Calculated properties

F12TcTl2Zn3 (R-3m)
functional: r2SCAN meta-GGA
mean electron mass: 37.00 m_e

Mg4MnSe5 (I-4)
functional: r²SCAN+rVV10
mean electron mass: 0.26 m_e

BeO8Re2 (P-3m1)
functional: r²SCAN+rVV10
mean electron mass: 4.10 m_e

K3V2Br2F5 (I4/mmm)
functional: r²SCAN+U
mean electron mass: 1.30 m_e

layered perovskite Li2O7SrTa2 (Cmcm)
functional: r2SCAN meta-GGA
mean electron mass: 0.50 m_e

hexagonal elpasolite Cs2F6GaNa
functional: r2SCAN meta-GGA
mean electron mass: 0.51 m_e

antifluorite Mg2Ge (Fm-3m)
functional: r2SCAN meta-GGA
mean electron mass: 0.27 m_e
experiment: electron mass 0.18 m_e

In2S3 (Imm2)
functional: r²SCAN+rVV10
mean electron mass: 0.22 m_e

C16H10ClN3O2Zn (P21/m)
functional: r²SCAN+rVV10
mean electron mass: 2.40 m_e

Ce3DyK4S8 (R-3m)
functional: r²SCAN+rVV10
mean electron mass: 1.10 m_e

C9H14Br2N4 (P21/m)
functional: r²SCAN+rVV10
mean electron mass: 5.40 m_e

Cs3DyPm2Se6 (C2/m)
functional: r²SCAN+rVV10
mean electron mass: 0.48 m_e

C14H12F2N6O2S (P-1)
functional: r²SCAN+rVV10
mean electron mass: 7.80 m_e

La3NpS8Tl4 (R-3m)
functional: r²SCAN+rVV10
mean electron mass: 1.90 m_e

BrCuSe2 (P21/c)
functional: r²SCAN+rVV10
mean electron mass: 1.10 m_e

LaAg3(CN)6·3H2O (P63/mcm)
functional: r²SCAN+rVV10
mean electron mass: 0.56 m_e

HISeTl2 (P21/m)
functional: r²SCAN+rVV10
mean electron mass: 0.29 m_e

BNiSe3 (C2/m)
functional: r²SCAN+rVV10
mean electron mass: 0.48 m_e

C12H26Cl2N2O4Pd (P-1)
functional: r²SCAN+rVV10
mean electron mass: 12.00 m_e

DyNd2S6Tl3 (C2/m)
functional: r²SCAN+rVV10
mean electron mass: 0.98 m_e

CuO6TeZn2 (P21/c)
functional: r2SCAN meta-GGA
mean electron mass: 11.00 m_e

In2(N2H6)F8·2H2O (P-1)
functional: r²SCAN+rVV10
mean electron mass: 0.64 m_e

AsCaS3 (P21/c)
functional: r2SCAN meta-GGA
mean electron mass: 2.00 m_e

Ag2AsAuS4 (I-4)
functional: r2SCAN meta-GGA
mean electron mass: 0.09 m_e